First-principles data

When MnInAl2 (P4/nmm) is calculated with DFT (r2SCAN), the net magnetic moment μ is 0.1 Bohr magnetons per atom. When FeAlO3 (C2/m) is calculated with r²SCAN+U, the largest local moment is 3.73 Bohr magnetons, the saturation magnetisation μ_0M_s is 0.00 T and the energy by which FM order is favored over the best competing order is -162 meV per magnetic atom. Measurements on FeAlO3 (orthorhombic, Pna21) find a saturation moment per atom of 0.08 μB (powder, approximate, spontaneous magnetization per Fe). We ran PBEsol+DMFT at 600 K with J = 0.35 eV on CrTa17N9 (Cm) (j: 0.35, double counting: following, bands: pbesol, kelvin: 600) and found that its magnetic-ion character at the poorer band edge in DMFT, set to 0 if gapless or if a wide band determines the gap is 0.00 %. When ZnPtS2 (P2/m) is calculated with r²SCAN+rVV10, the cell volume per atom is 19 Å3/atom. When SrTiInSi2 (Pnma) is calculated with DFT (r2SCAN), the net magnetic moment μ is 0.0 Bohr magnetons per atom. When Zn4TiO5 (Pm) is calculated with r²SCAN+U, the formation energy per atom is -2.0 eV atom⁻¹. When ThFe2GeC (P63/mmc) is calculated with DFT (r2SCAN), the density ρ is 8.81 g/cm³, the signed distance to the hull of all other phases (positive above) is 167 meV/atom, the energy of cohesion is 5.56 eV atom⁻¹ and the total DOS at the Fermi energy is 0.56 per eV per atom. We ran DFT (r2SCAN) on BaY2S4 (Cmcm) and found that its cell volume per atom is 26 Å3/atom. We ran DFT (r2SCAN) on BaY2Mg2C3 (P1) and found that its cell volume per atom is 22 Å3/atom. When Ge3MoO6 (Pmn21) is calculated with r²SCAN+U, the net magnetic moment μ is 0.0 Bohr magnetons per atom. When TaWNi6 (Pmm2) is calculated with DFT (r2SCAN), the net magnetic moment μ is 0.0 Bohr magnetons per atom. When Nb2ReN3 (P-62m) is calculated with DFT (r2SCAN), the cell volume per atom is 11 Å3/atom.